Simulation summary

Crystal & Space group & Case & Method & Remark & Substitution energy [eV] \\
\hline
rhombohedral Sc$_2$AsTe & R$\bar{3}$m, rhombohedral & Br-on-Te substitution ($\mathrm{Br_{Te}}$), 1 in 7 & rev-vdW-DF2 & doubtful: it includes the strain energy of another functional's geometry & -0.1 \\
LiNbO3-type ZnGeO3 & R3c & Ga substituting for Zn, 1 in 8 & MACE-MPA-0 (machine-learned potential) & - & -0.9 \\
Zn7Se2Te5 & Cm & Br substituting for Te (site 5 of 5), 1 in 15 & r2SCAN+D4 & - & 1.1 \\
monoclinic InGa$_7$Sb$_8$ & Cm, monoclinic & Bi-on-Sb substitution ($\mathrm{Bi_{Sb}}$) (site 8 of 8), 1 in 24 & DFT-HSE06 & - & 0.4 \\
tetragonal Pd$_{12}$CuIn$_3$ & P4/mmm, tetragonal & Cd-on-In substitution ($\mathrm{Cd_{In}}$) (site 1 of 2), 1 in 6 & DFT-r2SCAN & - & 0.8 \\
chalcopyrite silver aluminum sulfide & - & Li-on-Al substitution ($\mathrm{Li_{Al}}$), 1 in 10 & DFT-HSE06 & doubtful: a missing or small moment may come from starting with too little spin, or none & 3.7 \\
Ti$_2$GaN MAX phase & - & Al-on-Ga substitution ($\mathrm{Al_{Ga}}$), 1 in 8 & DFT-HSE06 & - & 0.1 \\
Ge2BiSb3Te8 & Cm & Sn substituting for Sb (site 2 of 3), 1 in 9 & DFT-r2SCAN & doubtful: it includes the strain energy of another functional's geometry & -0.2 \\